compound	space group	case	theory	remark	result
ferroelectric orthorhombic hafnium oxide	-	vacant oxygen site, O sublattice position coordinated by 4 Hf atoms, mean separation 2.18 Å, total spin magnetization 0 μB (charge state 0), 1 μB (charge state -1)	HISS	such barriers missed their lab check, and real ones can be far lower	Marcus capture barrier (electron capture at charge 0) 0.00 eV
alpha-quartz SiO2	P3221	vacancy of O next to a vacancy of Si, net spin 0 μB at charge +2 and 1 μB at charge +1, in a metastable form at charge +2	HISS	a lower electronic state was found; it has rearranged away from the named sites; one charge is never the lowest (negative U); an unsure charge correction; other motions may carry the capture; the carrier changes its orbital on the way; one vibration describes it poorly; from an extrapolated curve; such barriers missed their lab check, and real ones can be far lower	Marcus capture barrier (electron capture at charge +2) 0.36 eV